r²SCAN predicts that La2TiIr3Si4 (space group P-4m2) has a total DOS at the Fermi energy calculated with SOC of 0.65 per eV per atom and an E_coh with spin-orbit coupling of 6.00 eV/atom. r²SCAN gives HfPd12Cu6 (space group R-3) a total DOS at the Fermi energy calculated with SOC of 0.41 per eV per atom.